| Formula | System | Functional | Remark | Result |
|---|---|---|---|---|
| gaseous TiF3 | name: titanium trifluoride | ωB97X-D3(BJ) | - | Hirshfeld charge on the Ti atom 0.78 e; Hirshfeld charge on each F atom -0.26 e; Hirshfeld spin population on the Ti atom 0.99; Hirshfeld spin population on each F atom 0.00 |
| dried a-SiO₂ with strained, exposed Si atoms and 1.4 free OH groups per nm² | C atom (in C3H8N; bonded to 3 H and N; one of 2 alike) of reacted Hf(NEtMe)4 (split into C6H16HfN2 (on O and Si) and 2 × C3H8N (on Si)), surface coverage 0.69 nm⁻² | HSE06 ΔSCF on r2SCAN+rVV10 geometries | its lab check passed, but had no case like this; one small patch, and a learned potential made the glass; the surface is metastable, as it has a lower form; other products may be lower | core-level C 1s binding energy (from the vacuum level of the adsorbate-free surface, calibrated to one measured line) 290.93 eV |